DFT results

Q: What does LDA give for a freestanding sheet of indium(II) selenide?
A: The calculated band gap is 1.69 eV.

Task: estimate the MS2 result for t-hafnium dioxide.
Answer: calculated band gap 4.93 eV
In the lab, HfO2 (phase not stated) shows a band gap of 5.8 eV (approximate).

Q: What does r²SCAN give for Ni4Co5WMo2 (Pmm2, orthorhombic)?
A: The calculated band gap is 0.00 eV.

Q: What does GGA-PBEsol give for NaBrF2 (R-3m, rhombohedral) ((0001) plane strained biaxially by -2.4%)?
A: The calculated band gap is 1.27 eV.